Simulation summary

We ran DFT (r2SCAN) on the neutral O vacancy (3-fold site) in Mo₂FeCsO₈ (P3̄m1) (36-atom cell) (remark: not the ground state) and found that its total magnetization of the cell is 13 μB and its maximum spin magnetic moment on a single atom is 3.815 μB.

We ran DFT (r2SCAN) on the neutral W vacancy (next to 4 Mo, 2 Ta and 2 W) in Mo₄W₃Ta₄ (C2/m) (44-atom cell, from the pure elements) and found that its formation enthalpy is 4.26 eV.

We ran DFT-PBEsol on the (11-20) surface of Sc4GaC2Sb (P-6m2) (5.0 Å film) and found that its work function is 3.54 eV.

When Ni substituting for Mn (next to 4 Co and 4 Mn) in Mn2CoSn (F-43m) (1 in 16) is calculated with DFT-PBEsol (remark: doubtful: the cells may be in different spin or electronic states, so their differences needn't come from the stated change), the density of states N(E) averaged over approximately EF ± 0.4 eV is 0.964 states/eV per atom, the spin polarisation in the vicinity of the Fermi level is 22.11 %, the total magnetization of the cell is 23.5 μB and the maximum spin magnetic moment on a single atom is 3.008 μB.

We ran DFT (r2SCAN) on the neutral Sn vacancy in SnZnSiO₅ (Amm2) (48-atom cell) (remark: doubtful) and found that its total magnetization of the cell is 0.000 μB.

When SnZrTe₄ (Cmc2₁) is calculated with HSE12, the theoretical energy band gap is 0.82 eV.

We ran r2SCAN+SOC on the (311) surface of Y3Al (Pm-3m) (8.5 Å film) and found that its work function is 3.14 eV.

When the (110) surface plane of Pt₅MoV₄ (P4/mmm) (7.6 Å film) is calculated with MACE-MPA-0 (machine-learned potential), the surface energy is 2.38 J/m².

We ran DFT-PBEsol on Li2TlAsSe3S (Cm) and found that its volumetric mass density is 4.943 g/cc, its mean nearest-neighbor separation is 2.442 Å, its a is 8.089 Å, its unit-cell parameter b is 9.740 Å, its cell length c is 6.222 Å and its angle β between the conventional lattice vectors a and c is 129.6 degrees.

We ran DFT (r2SCAN) on a P substitutional on N (site 7 of 7) in Al₄Ga₃N₇ (R3m) (3.57% P) and found that its a is 3.154 Å, its cell length c is 54.15 Å, its average distance from the impurity site to the 4 nearest atoms is 2.163 Å and its relative change in volume per atom is 2.506 %.

When Ge₂As₂Te₅ (P3̄m1) is calculated with hybrid DFT (HSE06), the theoretical widest band gap in the vicinity of the Fermi level is 0.500 eV and the theoretical electronic gap between occupied and empty levels is 0.500 eV.

We ran PET-OMAD-S (machine-learned potential) on In substituting for Al (next to 1 C and 3 N) in Al6C3N2 (R-3m) (1 in 18) and found that its energy of substitution is 2.27 eV.

When the (101) surface plane of GaNb₄Ge (P4/mcc) (10.0 Å film) is calculated with optB88-vdW (remark: doubtful: it includes the strain energy of another functional's geometry), the surface energy is 2.12 J/m².

We ran DFT (r2SCAN) on the neutral Pt vacancy in Rh₂Pt₂Ca₃Ge₄ (Immm) (33-atom cell) and found that its mean outward relaxation of the nearest neighbours around the defect is -0.028 Å and its greatest distance moved by any host atom is 0.053 Å.

We ran hybrid DFT (HSE06) on the (001) surface plane of NbVO₄ (I4₁/a) (12.6 Å film) and found that its maximum spin magnetic moment on a single atom is 1.655 μB.

We ran HISS on zirconium(IV) oxide (Pbcn) and found that its electron effective mass is 1.31 m₀.

When the (110) surface plane of Zn₂AgZr (Fm3̄m) (11.3 Å film) is calculated with DFT-PBEsol, the density of states N(E) averaged over approximately EF ± 0.2 eV is 0.553 states/eV per atom.

When a W substitutional on Ti in Fe₃TiC (Pm3̄m) (1 in 8) is calculated with vdW-DF-cx (remark: doubtful: it includes the strain energy of another functional's geometry), the energy of substitution is 1.46 eV.

We ran hybrid DFT (HSE06) on a Te substitutional on Se (site 1 of 5) in Cd₄Mg₂SSe₅ (Pm) (1 in 10) (remark: doubtful: it includes the strain energy of another functional's geometry) and found that its energy of substitution is 0.63 eV.

When AgCuCl₈ (C2) is calculated with vdW-DF-cx, the density of states N(E) averaged over approximately EF ± 0.4 eV is 0.427 states/eV per atom.

We ran HSEsol on the (010) surface plane of Zr₃Ni₂Ge₄ (C2/m) (8.0 Å film) (remark: doubtful: it includes the strain energy of another functional's geometry) and found that its surface energy is 1.84 J/m².

We ran PET-OMat-S (machine-learned potential) on Cu₂MgSiS₂Se₂ (Fmm2) and found that its ΔHf is -0.62 eV/atom.

When a neutral Al self-interstitial in AlMnTlF₆ (P312) (27-atom cell) is calculated with hybrid DFT (HSE06), the theoretical widest band gap in the vicinity of the Fermi level is 1.595 eV, the theoretical electronic gap between occupied and empty levels is 1.547 eV, the total magnetization of the cell is 14 μB and the maximum spin magnetic moment on a single atom is 4.446 μB.

We ran DFT (r2SCAN) on Ga substituting for Pt (site 2 of 2) in Fe6Pt2PdNi (P4mm) (12.5% Ga) and found that its a is 2.704 Å, its cell length c is 17.75 Å, its average distance from the impurity site to the 12 nearest atoms is 2.689 Å and its relative change in volume per atom is -0.409 %.